First-principles data

Calculations on CdTeMoO6 in P-421m, no. 113 with rev-vdW-DF2 yield an electron effective mass of 1.56 m_e. With CHGNet 0.3.0 (machine-learned potential), we obtain for B3 AlP a mean atomic volume of 20.9 Å^3/atom. With PBEsol+D3, we obtain for a nanosheet of BiSbI6 in R3, no. 146 (3L) an E_vac − E_CBM of 3.78 eV. With DFT-PBEsol, we obtain for a (101)-oriented Ta2Be surface in I4/mcm, no. 140 (5.7 Å thin film) a calculated E_gap of 0.00 eV. With DFT-PBEsol, we obtain for a (11-20)-oriented ordered GaP0.5As0.25Sb0.25 surface in R3m, no. 160 (10.0 Å thin film) an ionisation energy of 4.88 eV. Calculations on Al8Mo3 in C2/m, no. 12 with DFT-PBEsol yield an electronic density of states near the Fermi level (within about 0.4 eV) of 0.199 states/eV per atom. Calculations on a (11-20) slab of NbN (~7 Å thick, outermost Nb replaced by Ta) with DFT-HSE06 yield a calculated E_gap of 0.00 eV. Calculations on PtAg3Cu4 in R3m with DFT (LDA) yield an electronic density of states near the Fermi level (within about 0.2 eV) of 0.293 states/eV per atom. With DFT (LDA), we obtain for a (010)-oriented Ge2BiSbTe5 surface in Cm, no. 8 (12.1 Å thin film) a calculated E_gap of 0.62 eV. Calculations on a neutral Si interstitial in ordered Ge0.2Si0.8 in R3m, no. 160 (40-atom simulation cell, Si-rich chemical potentials) with DFT-PBEsol (remark: doubtful) yield a ΔEf of 3.11 eV. Calculations on NbTiN2 in P-6m2, no. 187 with DFT-PBE yield a second-order elastic constant C12 of 167.5 GPa, a second-order elastic constant C13 of 94.79 GPa, a second-order elastic constant C33 of 723.1 GPa, a second-order elastic constant C44 of 140.7 GPa and a maximum spin magnetic moment on a single atom of 0.494 Bohr magnetons. With DFT-PBE, we obtain for a (0001)-oriented Sn2Li5 surface in R-3m, no. 166 (19.8 Å thin film) a surface energy σ of 0.72 J/m2. With vdW-DF-cx, we obtain for a (100)-oriented AlTi surface in P4/nmm, no. 129 (8.4 Å thin film) a work function of 3.56 eV. With DFT-PBEsol, we obtain for a neutral In vacancy in ordered Cd0.5Zn0.5In2O4 in F-43m, no. 216 (28-site supercell) a mean radial displacement of the defect's first coordination shell (positive outward) of 0.204 angstrom and a largest displacement of a host atom of 0.262 angstrom. With MACE-MPA-0 (machine-learned potential), we obtain for Al7BN8 in P3m1, no. 156 a ΔHf of -1.32 eV per atom. With DFT-PBE, we obtain for a (100)-oriented rutile VO2 surface (9.1 Å thin film) an electronic density of states near the Fermi level (within about 0.2 eV) of 0.388 states/eV per atom, a degree of spin polarisation around EF of 99.07 % and a maximum spin magnetic moment on a single atom of 1.335 Bohr magnetons. Calculations on Br substituting for Se (next to 2 As and 4 Sb) in AsSbSeTe2 in C2 (1 in 6) with DFT-PBE yield a lattice constant a of 7.442 angstrom, a b of 22.65 angstrom, a lattice parameter c of 4.190 angstrom, an average distance from the impurity site to the 6 nearest atoms of 3.261 angstrom and a relative change in volume per atom of 4.180 %. Calculations on a (11-20)-oriented TaTiC surface in P3m1, no. 156 (7.6 Å thin film) with DFT-r2SCAN yield a work function of 3.34 eV. With DFT-PBE, we obtain for the (0001) surface of MnZn3 in P63/mmc (8.7 Å film) a work function of 4.29 eV. With DFT-PBEsol, we obtain for tetragonal HfO2 a lattice constant a of 3.567 angstrom and a lattice parameter c of 5.166 angstrom. With DFT (LDA), we obtain for a sheet of InSbTe2Se (remark: doubtful: it includes the strain energy of another functional's geometry) a ΔHf of -0.14 eV per atom. With PET-OMat-S+D3(BJ) (machine-learned potential), we obtain for a neutral Bi vacancy in BiNa3Se4 in I-43m, no. 217 (32-atom supercell, referenced to the pure elements) a ΔEf of 0.80 eV. With DFT-r2SCAN, we obtain for Sn2AuCu2Mn3 in Pm, no. 6 (remark: doubtful: it includes the strain energy of another functional's geometry) a ΔHf of 0.01 eV per atom. Calculations on Bi2AgLiO6 in R3, no. 146 with r²SCAN+D4 yield a mean atomic volume of 13.5 Å^3/atom. Calculations on a neutral Al-on-Ga antisite in AlGaInSb3 in P3m1, no. 156 (24-site supercell) with DFT-r2SCAN yield a mean radial displacement of the defect's first coordination shell (positive outward) of 0.007 angstrom and a largest displacement of a host atom of 0.009 angstrom. Calculations on a (11-20)-oriented LuYSe2F2 surface in R-3m, no. 166 (8.1 Å thin film) with r²SCAN+SOC (remark: doubtful: it includes the strain energy of another functional's geometry) yield a surface energy σ of 0.71 J/m2. With rVV10, we obtain for a nanosheet of ordered Hf0.5Zr0.5O2 in C2/m, no. 12 (2L) an E_vac − E_CBM of 3.61 eV. Calculations on VWSe2Te2 in P-6m2, no. 187 with DFT-HSE06 yield a maximum spin magnetic moment on a single atom of 1.413 Bohr magnetons. Calculations on the (11-20) surface of Hf2Zr2CN3 in P-3m1 (4.7 Å film) with DFT-PBEsol yield a surface energy σ of 3.03 J/m2. Calculations on AgNiMn2 in P4/mmm, no. 123 with PW91 yield an electronic density of states near the Fermi level (within about 0.2 eV) of 0.609 states/eV per atom, an average Fermi velocity of 3.827 10⁵ m/s, a degree of spin polarisation around EF of -50.06 % and a maximum spin magnetic moment on a single atom of 3.887 Bohr magnetons. With DFT-PBEsol, we obtain for the (11-20) surface of BaPbS2 in R-3m (8.7 Å film) a surface energy σ of 0.45 J/m2. Calculations on hexagonal Li3P in P63/mmc with DFT-PBE yield a lattice constant a of 4.226 angstrom and a lattice parameter c of 7.549 angstrom. As measured, it has a = 4.264 Å (hexagonal).